* Sc3TiN4 (Pm-3m): PET-OMAD-S (machine-learned potential) Hill shear modulus 185.7 GPa, Hill Young's modulus E_H 440.7 GPa, frequency of the highest optical mode at Γ in the computed cell 585.9 1/cm, mixing enthalpy with respect to Fm-3m TiN and Fm-3m ScN 17.50 meV atom⁻¹, Poisson's ratio (Voigt–Reuss–Hill average) 0.186, v_L (polycrystal) 10.14 km/s
* Ga2PSb (P-4m2): DFT-PBEsol Hill shear modulus 38.55 GPa, Hill Young's modulus E_H 96.43 GPa, stiffness matrix element C11 122.5 GPa, stiffness matrix element C12 25.61 GPa, stiffness matrix element C13 45.39 GPa, stiffness matrix element C33 102.6 GPa